Computed values

We ran DFT-r2SCAN on P substituting for Cu in Sr2CuO3 (Immm) (1 in 5) and found that its density of states within about 0.4 eV of the Fermi level is 0.113 states/eV per atom. When the Cd<sub>Cu</sub> defect in Cs<sub>5</sub>CuO<sub>2</sub>Te (P4/mmm) (1 in every 4 substituted) is calculated with PBE0 (remark: doubtful), the net spin moment of the cell is 1 μB. We ran DFT-PBEsol on a neutral V vacancy (site 1 of 2) in V4Mo3 (R-3m) (28-atom cell) and found that its density of states within about 0.4 eV of the Fermi level is 0.954 states/eV per atom. When the MgGa<sub>12</sub>(001) surface (Im-3) (3.9 Å thick layer) is calculated with DFT-r2SCAN, the work function is 4.28 eV. We ran DFT-HSE06 on FrMnBr<sub>3</sub> (P6<sub>3</sub>/mmc) (remark: not the ground state) and found that its computed band gap is 3.93 eV. When the neutral In<sub>i</sub> defect in Ag<sub>6</sub>InSb (P4/mmm) (32 atoms per supercell) is calculated with DFT-PBEsol, the density of states within about 0.4 eV of the Fermi level is 0.275 states/eV per atom. We ran DFT-PBEsol on ZrTiPt<sub>2</sub>Si<sub>2</sub> (R3m) and found that its computed band gap is 1.12 eV. We ran DFT-HSE06 on the Ag<sub>7</sub>In<sub>3</sub>(100) surface (C2/m) (7.3 Å thick layer) and found that its density of states within about 0.2 eV of the Fermi level is 0.418 states/eV per atom. We ran WC on the neutral V<sub>Te</sub> defect in Y<sub>3</sub>AsTe<sub>2</sub> (P-3m1) (54-atom cell, chemical potentials of the pure elements) (remark: doubtful: it includes the strain energy of another functional's geometry) and found that its defect formation energy is 3.88 eV. When the AgZnGaSe<sub>3</sub>(010) surface (Cm) (8.0 Å thick layer) is calculated with DFT-HSE06, the computed band gap is 2.49 eV. When the As<sub>O</sub> defect (next to 4 Cu) in Ag<sub>2</sub>Cu<sub>2</sub>O<sub>3</sub> (Fddd) (1 in every 12 substituted) is calculated with DFT-r2SCAN, the density of states within about 0.4 eV of the Fermi level is 0.185 states/eV per atom, the spin polarisation near the Fermi level is -38.84 %, the net spin moment of the cell is 3 μB and the largest spin moment on one atom is 0.552 μB. We ran r²SCAN+rVV10 on the Y<sub>Zr</sub> defect (14-fold site) in Zr<sub>3</sub>Pt<sub>5</sub> (P4/mmm) (1 in every 12 substituted) and found that its density of states within about 0.4 eV of the Fermi level is 0.441 states/eV per atom.